{"compound": "Mg2Co3In", "space_group": "Cmmm", "system": "on the lattice of Mg2Rh3In", "method": "PBEsol+DMFT", "largest paramagnetic-state d-shell local moment at long times [μB]": 0.592, "max. instantaneous d moment [μB]": 1.456, "ratio of the quasiparticle effective mass to the band mass": 2.185}
{"compound": "RbScO2", "space_group": "P4/nmm", "system": "P = 3 GPa", "method": "MS-B86bl", "ΔH relative to P63/mmc [meV per atom]": 41.63}
{"compound": "L21 MnPd2In", "system": "biaxial ε_∥ = -1.5%, (001) plane", "method": "DFT-PBEsol", "wavenumber of the lowest-lying optical phonon at the Brillouin zone centre (negative if imaginary) [cm^-1]": 112.0}
{"compound": "Rb2CdF2Br2", "space_group": "I4/mmm", "method": "BEEF-vdW", "m_e* [mₑ]": 0.48}
{"compound": "Cs2As2TeSSe4", "space_group": "P1", "method": "DFT-r2SCAN", "bulk modulus [GPa]": 11}
{"compound": "Li2HgSnSeTe3", "space_group": "Cm", "system": "+2.4% axial strain along [010] at fixed cross-section", "method": "DFT-HSE06", "mean nearest-neighbour distance [Å]": 2.664, "minimum distance from Se to its nearest neighbors [Å]": 2.558, "longest Se bond length in the first coordination shell [Å]": 2.768}
{"compound": "ordered Ta0.25Nb0.75B", "space_group": "Cm", "method": "N12", "volume per atom [A^3/atom]": 11.3}
{"compound": "Ti3Ta6MoW2", "space_group": "Immm", "method": "DFT (LDA)", "DOS within ~0.4 eV of E_F [states/eV per atom]": 1.176}
{"compound": "ordered Ga0.5Al0.5P", "space_group": "I-42d", "system": "biaxial ε_∥ = +3%, (001) plane", "method": "GFN1-xTB (tight binding)", "ΔE vs. the undeformed cell [meV per atom]": 11.94, "average in-plane stress (tensile positive) [GPa]": 2.808}
{"compound": "TaRu3Ge2", "space_group": "P4/mmm", "system": "+1.6% uniaxial deformation along [001]", "method": "DFT-r2SCAN", "DOS within ~0.2 eV of E_F [states/eV per atom]": 0.583, "stress along the uniaxial loading direction (positive for tension) [GPa]": 3.338}
{"compound": "La2PdSi3", "space_group": "Pmm2", "method": "PET-MAD-S 1.6 (machine-learned potential)", "isotropic shear modulus μ (Hill approximation) [GPa]": 38.94, "VRH-averaged elastic modulus E [GPa]": 99.57, "VRH Poisson's ratio": 0.278, "polycrystalline longitudinal elastic wave velocity v_l [km/s]": 4.643, "S-wave velocity of the polycrystalline material [km/s]": 2.573, "Θ_D (elastic) [K]": 304.4}
{"compound": "ordered AlAs0.2Sb0.8", "space_group": "R3m", "method": "DFT-HSE06", "computed direct band gap [eV]": 1.087, "hole conductivity effective mass (directional harmonic mean) [mₑ]": 0.216}
{"compound": "PtAl4Si", "space_group": "P4/mmm", "method": "DFT-r2SCAN", "ΔH_f [eV/atom]": -0.51}
{"compound": "L12 Mn3Ge", "system": "+1.2% uniaxial deformation along [001]", "method": "SCAN+rVV10", "remark": "doubtful", "ΔE vs. the undeformed cell [meV per atom]": -14.47, "stress along the uniaxial loading direction (positive for tension) [GPa]": 3.348}
{"compound": "alpha-sodium aluminate", "method": "DFT-PBEsol", "volume per atom [A^3/atom]": 9.5}
{"compound": "15R-silicon carbide", "space_group": "R3m", "system": "(11-20) in-plane biaxial strain of +1.6%, no out-of-plane cell relaxation", "method": "DFT-HSE06", "remark": "without LO-TO splitting", "maximum zone-center phonon frequency (no LO-TO splitting) [cm^-1]": 923, "experiment": "unstrained SiC (15R, R3m): highest zone-centre phonon = 965 cm⁻¹ (Raman)"}